LaBC5 [I41md] was studied in r2SCAN, where its heat of formation equals -0.1 eV/atom.
Within r2SCAN+U, Ti4Fe3O13 [Cm, no. 8] is found to have a largest atom-resolved magnetic moment of 3.84 μB, a magnetic polarization J of 0.25 T, a magnitude of the spin polarization at the Fermi level of 73 % and an energy of the lowest non-ferromagnetic order relative to the ferromagnetic state of -11 meV per magnetic atom.
PdTl2Br5Cl [I4, no. 79] was studied in HSE06, where its theoretical band gap equals 1.2 eV.
LaCu5Al3 [Cmcm] was studied in r2SCAN, where its mean atomic volume equals 16 Å3/atom.
SrHgC2O6 [P21/c, no. 14] was studied in r2SCAN, where its magnetic moment equals 0.0 Bohr magnetons per atom.
Within r2SCAN, Al6Rh7 [R-3m, no. 166] is found to have a magnetic moment of 0.0 Bohr magnetons per atom.
LaLiN2 [Amm2, no. 38] was studied in r2SCAN, where its theoretical band gap equals 0.0 eV.
Within PBE, vanadium(III) oxyfluoride [P21/c, no. 14] is found to have a largest atom-resolved magnetic moment of 1.50 μB, a magnetic polarization J of 0.69 T, a magnitude of the spin polarization at the Fermi level of 100 % and an energy of the lowest non-ferromagnetic order relative to the ferromagnetic state of 1 meV per magnetic atom.